[PET-OMat-S (machine-learned potential)] Ge2ScSb3Se4Te4 [C222, no. 21] (remark: doubtful: the cell and its end members may not have kept one structure): enthalpy of mixing ΔH_mix from the I-4m2 end members GeSc2Se2Te2 and GeSb2Se2Te2 = 15.52 meV per atom